First-principles data

According to r²SCAN+rVV10, Br6 In1 Ir1 in C2 has an in-plane electron effective mass of 3.0 m0, a m*_DOS (electrons) of 4.4 m0, an effective density of states at the conduction band edge at 300 K of 2.3e+20 cm⁻³, an energy distance from the lowest conduction band to the next of 0.17 eV, a hole mass of 1.8 m0 and an in-plane hole effective mass m*_h,∥ of 2.0 m0.
At the r²SCAN+rVV10 level, Br6 Ca1 Pa1 in C2/m shows an in-plane electron effective mass of 4.3 m0, a m*_DOS (electrons) of 6.7 m0, an effective density of states at the conduction band edge at 300 K of 4.4e+20 cm⁻³, a ΔE to next CB (same spin) of 0.02 eV, an energy separation to the opposite-spin conduction band minimum of 0.48 eV and a density-of-states mass m_d* for holes of 22 m0.
According to r²SCAN+U+rVV10, MnCl3 in P-1 has an in-plane electron effective mass of 6.5 m0, a m*_DOS (electrons) of 11 m0, an effective density of states at the conduction band edge at 300 K of 8.6e+20 cm⁻³, a ΔE to next CB (same spin) of 2.38 eV, a hole mass of 11 m0 and an in-plane hole effective mass m*_h,∥ of 11 m0.
According to r²SCAN+rVV10, orthorhombic SiAs₂ has an in-plane electron effective mass of 0.24 m0, a m*_DOS (electrons) of 0.77 m0, an effective density of states at the conduction band edge at 300 K of 1.7e+19 cm⁻³, an energy distance from the lowest conduction band to the next of 0.00 eV, a hole mass of 0.49 m0 and an in-plane hole effective mass m*_h,∥ of 0.38 m0.
At the r²SCAN+U+rVV10 level, Br4 Cr1 Li1 in P2/m shows an in-plane electron effective mass of 1.9 m0, a m*_DOS (electrons) of 9.5 m0, an effective density of states at the conduction band edge at 300 K of 7.3e+20 cm⁻³, a ΔE to next CB (same spin) of 0.34 eV, a hole mass of 1.7 m0 and an in-plane hole effective mass m*_h,∥ of 1.2 m0.
According to r²SCAN+rVV10, F6 Rh1 Tl1 in C2/m has an in-plane electron effective mass of 0.97 m0, a m*_DOS (electrons) of 1.6 m0, an effective density of states at the conduction band edge at 300 K of 5.3e+19 cm⁻³, an energy distance from the lowest conduction band to the next of 1.48 eV, a hole mass of 11 m0 and an in-plane hole effective mass m*_h,∥ of 7.7 m0.
At the r²SCAN+U+rVV10 level, FeInO2Cl2 in Pmm2 shows an in-plane electron effective mass of 5.2 m0, a m*_DOS (electrons) of 12 m0, an effective density of states at the conduction band edge at 300 K of 1.1e+21 cm⁻³, a ΔE to next CB (same spin) of 0.09 eV, a hole mass of 3.8 m0 and an in-plane hole effective mass m*_h,∥ of 3.0 m0.
At the r²SCAN+rVV10 level, Ag2 Hf1 Te3 in P2₁/m shows an in-plane electron effective mass of 0.34 m0, a m*_DOS (electrons) of 1.4 m0, an effective density of states at the conduction band edge at 300 K of 4e+19 cm⁻³, an energy distance from the lowest conduction band to the next of 0.09 eV, a hole mass of 0.66 m0 and an in-plane hole effective mass m*_h,∥ of 0.45 m0.